P on Ge's site in α-quartz GeO2 (P3121) (charge +1, C2 symmetry) was studied in HSE06 at r2SCAN's lattice, where its mean P–O distance (defect P to 4 O neighbours) equals 1.537 angstrom.